Simulation summary

crystal; symmetry; system; method; remark; result
Ba2Zn2Sn; C2/c; on the lattice of Ba2Au2Sn; HISS; -; theoretical electronic band gap 0.00 eV
Co5Ni3Pt2; Amm2; -; GGA-PBEsol; -; E_form -0.01 eV/atom
AlAuCu2; P4/mmm; -; AM05; -; E_form -0.19 eV/atom
C4H5N3O5; P-1; -; HSE06+D3(BJ); doubtful; electron band mass 3.97 m0
FeRh4AuGa2; P4/mmm; -; MGGAC; -; "DOS within ~0.2 eV of E_F 0.436 states/eV per atom; spin polarization near the Fermi level -49.25 %; maximum local spin moment 3.447 μB"
Ta11W; Cmmm; +3% biaxial strain in the (001) plane; GGA-PBEsol; -; "DOS within ~0.4 eV of E_F 1.246 states/eV per atom; energy difference ΔE with respect to the unstrained lattice 24.63 meV/atom; avg. in-plane stress (+ = tension) 6.959 GPa"
NbSi; Cmmm; -; r²SCAN+rVV10; -; atomic volume 15.8 Å3/atom
Hf2S5SeV; Cm; at 2 GPa; DFT-LDA; -; "DOS within ~0.2 eV of E_F 0.487 states/eV per atom; spin polarization near the Fermi level 91.97 %; maximum local spin moment 0.967 μB"
Cd4MgS3Te2; R3m; -; PET-OMat-S (machine-learned potential); -; lowest optical phonon frequency at Γ (imaginary shown as negative) 22.76 cm^-1
Cd7MgS7Se; R3m; -; SevenNet-l3i5 (machine-learned potential); -; atomic volume 26.3 Å3/atom
RbKAuAs; P21/m; -; HSE06 hybrid DFT; -; theoretical electronic band gap 1.57 eV
AlAs4Ga4P; R3m; -; r²SCAN-L; -; electron band mass 0.08 m0